{"formula": "glassy InGaZnO4", "case": "O atom (bonded to 1 In, 2 Ga and 1 Zn; 2.75 Å from the defect) at interstitial H (charge -1; as H on metal; nearest metals Ga at 1.6 Å, Ga at 2.6 Å, In at 2.7 Å, Zn at 2.9 Å and Ga at 3.0 Å)", "xc": "DFT (r2SCAN)", "remark": "not checked against measurements; a learned potential made the glass; usually not the lowest form at this charge; without the cell's charged background, about 0.2 eV higher per unit of positive charge; with the core hole its sign may differ", "initial-state ΔBE(O 1s) vs. the O mean in the defect-free film [eV]": 0.37, "O 1s BE shift (initial state only, same atom, defective minus pristine) [eV]": -0.11}